Computed values

[DFT-r2SCAN] YAuSTe in R-3m (remark: doubtful: it includes the strain energy of another functional's geometry): ΔE_f = -1.28 eV atom⁻¹
[DFT-r2SCAN] ScRu2BP in Cmcm: ΔE_f = -0.73 eV atom⁻¹